First-principles data

With DFT (r2SCAN), we obtain for trigonal ordered Ba0.5Sr0.5PdIn in P-3m1, #164 an unscreened Drude ħω_p of 4.48 eV, a lowest bare plasma energy over all polarisations of 2.56 eV, a lowest plasmon frequency of 9.57 eV, a localised surface plasmon Q factor (−ε_1/ε_2) for 633 nm light of 1.2, a percentage of solar radiation absorbed by an opaque slab of 35 % and a visible transmittance T_vis at a film thickness of 10 nm of 54 %. Calculations on elpasolite Rb2KFeF6 with r²SCAN+U yield a ratio of bulk modulus to shear modulus of 2.36, a longitudinal wave speed c_L of 4.26 km s⁻¹, a v_t of 2.22 km s⁻¹, an average elastic wave velocity v_m of 2.48 km s⁻¹, a Θ_D of 284 K and a lower limit of lattice thermal conductivity of 0.72 W/(m·K). With DFT (r2SCAN), we obtain for Ca3AlTi2Si3O14F in P-1 a hole effective mass m_h* at 6° to the [110] axis of 5.5 mₑ, a hole effective mass m_h* at 15° to the [1−10] axis of 7.3 mₑ and a m_h at 13° to the (001) plane normal of 17 mₑ. With DFT (r2SCAN), we obtain for hexagonal intermetallic La3Au2In3 in P-62m, #189 a plasma energy ħω_p of 3.57 eV, an rms Fermi velocity ⟨v_F²⟩^(1/2) of 4.61 ×10⁵ m/s, a ρλ of 18.8 ×10⁻¹⁶ Ω m², a minimum plasma energy ħω_p of 2.93 eV, a largest principal plasma frequency of 4.59 eV and a ρλ product along the best axis of 12.2 ×10⁻¹⁶ Ω m². With r²SCAN+rVV10, we obtain for monoclinic gallium zirconium bromide GaZrBr5 in C2/c, #15 a hole effective mass along [001] of 0.84 mₑ and a m_h* along b of 3.4 mₑ. Calculations on rhombohedral KNiPO4 in R-3, #148 with r²SCAN+U yield a splitting between the top valence band and the next same-spin band of 0.06 eV. With DFT (r2SCAN), we obtain for Nb2OsB2 in P4/mnc a σ_abs/V for a small spherical nanoparticle in water at λ = 400–700 nm of 11 μm²/μm³ and a σ_abs/V for a small spherical nanoparticle in water at λ = 700–1350 nm of 4.5 μm²/μm³. Calculations on rhombohedral nickel ruthenium antimonide NiRu3Sb12 in R-3, #148 with r²SCAN+rVV10 yield an electron occupation of the 5p subshell per antimony atom of 3.2 and an occupied Sb 5p band center relative to the Fermi level of -2.75 eV. Calculations on hexagonal intermetallic Mg7Mn in P-6m2, #187 with DFT (r2SCAN) yield a site-projected magnetic moment of Mn of 4.31 μB. Calculations on monoclinic C10H18 in P21/c, #14 with r²SCAN+rVV10 yield an average Bader charge of C of -0.02 e and an average Bader charge of H of 0.01 e. With hybrid DFT (HSE06), we obtain for tetragonal LiAg2PO4 in I-4, #82 a calculated minimum direct band gap of 3.43 eV and a calculated band gap with SOC of 2.75 eV. With r²SCAN+rVV10 shifted to the HSE06 gap, we obtain for Se in C2221 a n_a(589 nm) of 3.55, an index of refraction along b at a wavelength of 589 nm of 3.03 and a n_c(589 nm) of 3.73. In the lab, Se (P3121) shows a refractive index of 3 (at 589 nm, in the basal plane, uniaxial form). In the lab, Se (phase not stated) shows a refractive index of 3.46 (along c, n_infinity, electronic long-wavelength limit).